DFT results

At the r2SCAN+U level, BiCoF₆ in P1̄ (remark: has imaginary modes) shows a maximum imaginary frequency in the phonon spectrum (given as negative) of -310 cm-1, an upper limit of the phonon spectrum of 586 cm-1 and a highest zone-center longitudinal optical phonon frequency of 574 cm-1. At the r2SCAN level, glaserite-type K3Na(SeO4)2 in P-3m1 (remark: has imaginary modes) shows a maximum imaginary frequency in the phonon spectrum (given as negative) of -36 cm-1, an upper limit of the phonon spectrum of 963 cm-1 and a highest zone-center longitudinal optical phonon frequency of 963 cm-1.